[r2SCAN] a-GaZnO (Ga:Zn = 1:1), Zn atom (neighbours O at 1.92, 1.96, 1.98 and 2.01 Å; nearest metal Zn at 2.92 Å; 4.99 Å from the defect) at an O vacancy (charge +1; the missing O was bonded to 2 Ga and 1 Zn; nearest metals Ga at 1.9 Å, Ga at 1.9 Å, Ga at 3.5 Å, Ga at 3.6 Å and Zn at 3.6 Å) (remark: not checked against measurements; a learned potential made the glass; the structure isn't a minimum in HSE06; the isotropic part lacks core polarization; this form is never the stable one in HSE06): contact hyperfine coupling to the Zn-67 nucleus = 6.7 MHz, principal ⁶⁷Zn HFCC (smallest in magnitude) = 5.1 MHz, ⁶⁷Zn hyperfine coupling Ayy (intermediate-magnitude principal value) = 5.8 MHz, principal ⁶⁷Zn hyperfine coupling constant of largest magnitude = 9.0 MHz
[LAK on r2SCAN geometries] a-InZnO (In:Zn = 1:1), Zn atom (neighbours O at 1.95, 1.97, 1.98 and 2.03 Å; H at 1.74 Å; nearest metal Zn at 2.92 Å; 1.74 Å from the defect) at interstitial H (charge 0; as H on metal; nearest metals Zn at 1.7 Å, Zn at 1.8 Å, In at 3.0 Å, In at 3.1 Å and Zn at 3.2 Å) (remark: a learned potential made the glass; the structure isn't a minimum in HSE06; the isotropic part lacks core polarization; this form is never the stable one in HSE06): contact hyperfine coupling to the Zn-67 nucleus = -57.1 MHz, principal ⁶⁷Zn HFCC (smallest in magnitude) = -40.4 MHz, ⁶⁷Zn hyperfine coupling Ayy (intermediate-magnitude principal value) = -55.0 MHz, principal ⁶⁷Zn hyperfine coupling constant of largest magnitude = -75.9 MHz
[r2SCAN] amorphous InGaZnO4 (a-InGaZnO4), Zn atom (neighbours O at 1.87, 1.99 and 2.07 Å; H at 1.72 Å; nearest metal Ga at 2.95 Å; 1.72 Å from the defect) at an O vacancy holding one H (charge 0; as H on metal; the missing O was bonded to 1 Ga and 2 Zn; nearest metals Ga at 1.7 Å, Zn at 2.1 Å, In at 2.6 Å, Zn at 3.0 Å and Zn at 3.4 Å) (remark: not checked against measurements; a learned potential made the glass; the isotropic part lacks core polarization; this form is never the stable one in HSE06): contact hyperfine coupling to the Zn-67 nucleus = 17.3 MHz, principal ⁶⁷Zn HFCC (smallest in magnitude) = 16.1 MHz, ⁶⁷Zn hyperfine coupling Ayy (intermediate-magnitude principal value) = 16.2 MHz, principal ⁶⁷Zn hyperfine coupling constant of largest magnitude = 19.5 MHz
[LAK on r2SCAN geometries] a-InZnO (In:Zn = 1:5), Zn atom (neighbours O at 1.95, 2.01, 2.04 and 2.05 Å; nearest metal Zn at 2.78 Å; 2.26 Å from the defect) at an O vacancy holding one H (charge 0; as H on metal; the missing O was bonded to 1 In and 2 Zn; nearest metals In at 1.7 Å, Zn at 2.2 Å, Zn at 2.5 Å, Zn at 2.6 Å and Zn at 3.1 Å) (remark: not checked against measurements; a learned potential made the glass; the isotropic part lacks core polarization; this form is never the stable one in HSE06): contact hyperfine coupling to the Zn-67 nucleus = -4.1 MHz, principal ⁶⁷Zn HFCC (smallest in magnitude) = -3.9 MHz, ⁶⁷Zn hyperfine coupling Ayy (intermediate-magnitude principal value) = -4.0 MHz, principal ⁶⁷Zn hyperfine coupling constant of largest magnitude = -4.5 MHz
[LAK on r2SCAN geometries] amorphous Ga-Zn oxide (Ga:Zn = 1:2), Zn atom (neighbours O at 1.95, 1.97, 1.97 and 1.98 Å; nearest metal Zn at 2.85 Å; 3.56 Å from the defect) at interstitial H (charge 0; as H on metal; nearest metals Zn at 1.7 Å, Zn at 1.9 Å, Ga at 2.9 Å, Zn at 3.6 Å and Ga at 3.7 Å) (remark: a learned potential made the glass; the structure isn't a minimum in HSE06; the isotropic part lacks core polarization; this form is never the stable one in HSE06): contact hyperfine coupling to the Zn-67 nucleus = -4.8 MHz, principal ⁶⁷Zn HFCC (smallest in magnitude) = -4.4 MHz, ⁶⁷Zn hyperfine coupling Ayy (intermediate-magnitude principal value) = -4.5 MHz, principal ⁶⁷Zn hyperfine coupling constant of largest magnitude = -5.6 MHz
[r2SCAN] amorphous In-Ga-Zn oxide (In:Ga:Zn = 1:3:2), Zn atom (neighbours O at 1.94, 1.98, 2.09 and 2.44 Å; nearest metal In at 2.95 Å; 2.01 Å from the defect) at an O vacancy (charge +1; the missing O was bonded to 1 In, 1 Ga and 1 Zn; nearest metals Ga at 1.7 Å, Zn at 2.0 Å, In at 2.5 Å, Ga at 3.1 Å and In at 3.4 Å) (remark: not checked against measurements; a learned potential made the glass; the isotropic part lacks core polarization; this form is never the stable one in HSE06): contact hyperfine coupling to the Zn-67 nucleus = 109 MHz, principal ⁶⁷Zn HFCC (smallest in magnitude) = 100 MHz, ⁶⁷Zn hyperfine coupling Ayy (intermediate-magnitude principal value) = 103 MHz, principal ⁶⁷Zn hyperfine coupling constant of largest magnitude = 124 MHz
[r2SCAN] amorphous In-Ga-Zn oxide (In:Ga:Zn = 1:3:6), Zn atom (neighbours O at 1.94, 1.98 and 2.05 Å; nearest metal Ga at 2.55 Å; 1.72 Å from the defect) at an O vacancy (charge +1; the missing O was bonded to 1 Ga and 2 Zn; nearest metals Ga at 1.6 Å, Zn at 1.7 Å, Zn at 2.6 Å, Ga at 3.0 Å and Zn at 3.7 Å) (remark: not checked against measurements; a learned potential made the glass; the isotropic part lacks core polarization; this form is never the stable one in HSE06): contact hyperfine coupling to the Zn-67 nucleus = 302 MHz, principal ⁶⁷Zn HFCC (smallest in magnitude) = 287 MHz, ⁶⁷Zn hyperfine coupling Ayy (intermediate-magnitude principal value) = 290 MHz, principal ⁶⁷Zn hyperfine coupling constant of largest magnitude = 328 MHz
[r2SCAN] amorphous phase of In-Ga-Zn-O with 1:1:2 cation stoichiometry, Zn atom (neighbours O at 2.03, 2.03, 2.07, 2.19 and 2.23 Å; H at 1.78 Å; nearest metal In at 3.13 Å; 1.78 Å from the defect) at interstitial H (charge 0; as H on metal; nearest metals Zn at 1.8 Å, Ga at 2.7 Å, Zn at 2.9 Å, In at 2.9 Å and In at 3.2 Å) (remark: a learned potential made the glass; the structure isn't a minimum in HSE06; the isotropic part lacks core polarization; this form is never the stable one in HSE06): contact hyperfine coupling to the Zn-67 nucleus = -1.5 MHz, principal ⁶⁷Zn HFCC (smallest in magnitude) = -11.2 MHz, ⁶⁷Zn hyperfine coupling Ayy (intermediate-magnitude principal value) = -12.8 MHz, principal ⁶⁷Zn hyperfine coupling constant of largest magnitude = 19.5 MHz